| Formula | Symmetry | Case | Theory | Remark | Result |
|---|---|---|---|---|---|
| CeNiO3 | R-3c | - | r2SCAN | not the ground state; doubtful | formation energy from the elements -2.49 eV per atom |
| In3AlP3Sb | Pmm2 | on the lattice of In3AlAs3Sb | HSE06 | without LO-TO splitting | highest Γ-point phonon frequency 347 cm-1 |
| Ni₂Co₃ | #166 | - | MACE-MPA-0 (machine-learned potential) | - | elastic constant C44 94.80 GPa; Poisson's ratio νH in the Hill approximation 0.281; longitudinal wave velocity of the polycrystalline aggregate 6.282 km/s; polycrystalline transverse sound velocity 3.465 km/s; Debye temperature (elastic) 517.7 K |
| HfSnS₃Te | #156 | - | rVV10 | - | volume 25.7 A^3/atom |